First-principles data

[PET-OMat-S+D3(BJ) (machine-learned potential)] face-centered cubic strontium, substitutional Ba dopant, on 1 of 27 sublattice sites: ΔE_sub = 0.02 eV
[DFT-r2SCAN] half-Heusler PtTiGe in F-43m, #216 (remark: doubtful): mean electronic dielectric constant ε∞ = 17.51, direction-averaged n(0) = 4.184
[DFT-PBEsol] Sb2NbAsO10 in Amm2, #38: harmonic average of the effective mass of holes over crystal directions = 1.855 m_0
[DFT (LDA)] rock-salt GeTe in Fm-3m, (100) surface, 12.0 Å film: ⟨dNN⟩ = 2.735 angstrom, height difference between the highest and lowest nuclei in the film = 8.879 angstrom, smallest interatomic separation = 2.719 angstrom
[r2SCAN+SOC] Ge in P63/mmc, (0001) surface, 7.4 Å film: workfunction = 3.76 eV [experiment: Ge (diamond, Fd-3m): work function 5 eV]
[PBE+D2] MgO in Fm-3m, (001) surface, 8.4 Å film (remark: doubtful: it includes the strain energy of another functional's geometry): specific surface energy = 1.29 J m-2 [experiment: surface energy 1.2 J/m² ((001) face, extrapolated to 0 K)]
[DFT-r2SCAN] SnSi5C6 in C2, neutral C-on-Si antisite (site 1 of 3), 36-atom cell, from the pure elements: E_form = 4.37 eV
[DFT-PBEsol] (001) titanium surface in Fm-3m, #225, film 16.2 angstroms in thickness: specific surface energy = 1.79 J m-2 [experiment: Ti (P63/mmc): mean surface energy 1.7 J/m²]
[DFT-PBEsol] Zr3HfCN3 in P3m1, #156, O-for-N substitution (next to 1 C, 3 Hf, 1 N and 3 Zr), x_O = 8.33%: average DOS within approximately ±0.4 eV of the Fermi level = 0.252 states/eV per atom
[DFT-PBE] InGaBi2 in P42/nmc, (001) surface, 9.9 Å film: specific surface energy = 0.19 J m-2
[DFT-PBEsol] (11-20) Hg2MgLi4Ge surface in R3m, #160, film 4.6 angstroms in thickness: average DOS within approximately ±0.2 eV of the Fermi level = 0.387 states/eV per atom
[DFT-r2SCAN] (100) D022-Ga3Ti surface, film 5.7 angstroms in thickness (remark: doubtful: it includes the strain energy of another functional's geometry): specific surface energy = 1.62 J m-2
[BLYP] yttrium orthoaluminate, (11-20) slab, with a thickness of about 8 Å, orientation given in the ordered crystal's own axes: E_vac − E_CBM = 2.01 eV
[DFT-r2SCAN] SnC3Si8 in Cm, #8: volume per atom = 16.9 A^3/atom
[r2SCAN+D4] ZnMgF4 in I41md, #109: volume per atom = 11.1 A^3/atom
[DFT-PBEsol] zinc-blende ZnSe, neutral Zn monovacancy, calculated in a cell of 32 atoms (remark: doubtful: the moment doesn't fit the electron count, so bands are partly filled on this k-mesh): M_tot per cell = 0.858 Bohr magnetons, maximum spin magnetic moment on a single atom = 0.050 Bohr magnetons
[DFT-PBEsol] (100) NbTiO4 surface in I-4m2, #119, film 3.9 angstroms in thickness: average DOS within approximately ±0.2 eV of the Fermi level = 0.376 states/eV per atom, maximum spin magnetic moment on a single atom = 0.000 Bohr magnetons
[HSEsol] hexagonal WO3 in P6/mmm, (11-20) surface, 12.3 Å film: calculated min. direct gap = 1.832 eV [experiment: bulk WO3 (P21/c): smallest direct gap 3.5 eV (direct optical gap, photoelectrochemical)]
[DFT-PBE] SnMgLi2Ge2 in R3m, #160: calculated Eg = 0.00 eV
[DFT-PBEsol] WTiN2 in P-6m2, #187: a = 2.843 angstrom, c-axis length = 5.566 angstrom
[DFT-PBEsol] Sr2Na2CS in P-6, #174: a = 7.206 angstrom, c-axis length = 8.608 angstrom
[r2SCAN+D4] AlIn2N3 in Cm, #8, neutral N monovacancy (site 4 of 6), pure-element reservoirs, 24-atom supercell (remark: doubtful: it includes the strain energy of another functional's geometry): E_form = 1.83 eV
[DFT-PBE] Ge4SSe7 in C2, #5, neutral S-on-Se antisite defect (site 3 of 4), calculated in a cell of 36 atoms: calculated largest energy gap near the Fermi level = 1.738 eV, calculated electronic gap between occupied and empty levels = 1.738 eV
[DFT (LDA)] (001) silicon surface in C2/m, #12, 11.0 Å slab, dangling bonds saturated with H: E_vac − E_CBM = 4.13 eV